Calculations on trigonal IrRhPt2 (space group P3m1) (using the IrRhAl2 cell parameters) with WC yield a DOS within ~0.2 eV of E_F of 1.436 states/eV per atom and an average v_F of 3.247 10⁵ m/s. Calculations on osbornite (TiN) with DFT (LDA) yield a DOS within ~0.2 eV of E_F of 0.393 states/eV per atom, an average v_F of 7.457 10⁵ m/s, a Voigt–Reuss–Hill shear modulus of 212.2 GPa, an E_VRH of 522.0 GPa, a stiffness matrix element C11 of 694.0 GPa and a stiffness matrix element C12 of 135.7 GPa. As measured, TiN (Fm-3m) has a shear modulus of 176.2 GPa, a Young's modulus of 440 GPa, a C11 of 625 GPa (cubic) and a C12 of 171 GPa (cubic). With DFT-r2SCAN, we obtain for ReC2 (space group P63/mmc) a DOS within ~0.2 eV of E_F of 0.375 states/eV per atom. With DFT-PBEsol, we obtain for rhombohedral NaTiS2 (space group R-3m) a DOS within ~0.2 eV of E_F of 0.596 states/eV per atom, an average v_F of 3.209 10⁵ m/s, a Voigt–Reuss–Hill shear modulus of 42.18 GPa, an E_VRH of 104.8 GPa, a stiffness matrix element C11 of 136.4 GPa and a stiffness matrix element C12 of 32.68 GPa. Calculations on hexagonal NbP (space group P-6m2) with DFT-PBEsol yield a DOS within ~0.2 eV of E_F of 0.253 states/eV per atom, an average v_F of 3.195 10⁵ m/s, a direction-averaged Drude plasma frequency of 2.274 eV, a free-carrier plasma energy in the ab plane of 1.999 eV, an unscreened plasma frequency along c of 2.742 eV and a ρ_0λ averaged over transport directions of 38.99 10⁻¹⁶ Ω m². With DFT-PBEsol, we obtain for hcp Zr a DOS within ~0.2 eV of E_F of 1.014 states/eV per atom, a direction-averaged Drude plasma frequency of 4.149 eV, a free-carrier plasma energy in the ab plane of 3.968 eV, an unscreened plasma frequency along c of 4.490 eV, a ρ_0λ averaged over transport directions of 12.54 10⁻¹⁶ Ω m² and an in-plane ρλ product of 14.91 10⁻¹⁶ Ω m². Calculations on tetragonal RbS2 (space group I4/mmm) with DFT-r2SCAN yield a DOS within ~0.2 eV of E_F of 1.081 states/eV per atom, an average v_F of 2.566 10⁵ m/s, a direction-averaged Drude plasma frequency of 2.820 eV, a free-carrier plasma energy in the ab plane of 1.954 eV, an unscreened plasma frequency along c of 4.027 eV and a ρ_0λ averaged over transport directions of 18.36 10⁻¹⁶ Ω m². Calculations on tetragonal ScCu2 (space group I4/mmm) with DFT-PBEsol yield a DOS within ~0.2 eV of E_F of 0.381 states/eV per atom, an average v_F of 5.037 10⁵ m/s, a Voigt–Reuss–Hill shear modulus of 48.28 GPa, an E_VRH of 127.2 GPa, a stiffness matrix element C11 of 144.5 GPa and a stiffness matrix element C12 of 106.7 GPa. With DFT-PBEsol, we obtain for tetragonal NbCu2Ir (space group P4/mmm) (using the NbRu2Ir cell parameters) a DOS within ~0.2 eV of E_F of 0.984 states/eV per atom, an average v_F of 3.219 10⁵ m/s, a direction-averaged Drude plasma frequency of 5.010 eV, a free-carrier plasma energy in the ab plane of 5.575 eV, an unscreened plasma frequency along c of 3.622 eV and a ρ_0λ averaged over transport directions of 7.970 10⁻¹⁶ Ω m². With WC, we obtain for TaW2 (space group I4/mmm) a DOS within ~0.2 eV of E_F of 0.374 states/eV per atom and an average v_F of 8.400 10⁵ m/s. Calculations on ZrTiN2 (space group R-3m) with vdW-DF2 yield a DOS within ~0.2 eV of E_F of 0.408 states/eV per atom and an average v_F of 6.421 10⁵ m/s. With DFT-PBEsol, we obtain for B2 ZrRu a DOS within ~0.2 eV of E_F of 0.307 states/eV per atom, an average v_F of 6.949 10⁵ m/s, a direction-averaged Drude plasma frequency of 4.959 eV and a ρ_0λ averaged over transport directions of 15.74 10⁻¹⁶ Ω m².